Calculations on Co incorporated on the Y sublattice (CoY) in YAG (YAG) [#230] with HSE06 yield a distance from the Co atom to its nearest neighbour, O (charge -1) of 2.18 Å, a displacement of the Co atom from the lattice site (charge -1) of 0.36 Å, a distance from the Co atom to its nearest neighbour, O (charge -2) of 2.14 Å and a displacement of the Co atom from the lattice site (charge -2) of 0.57 Å.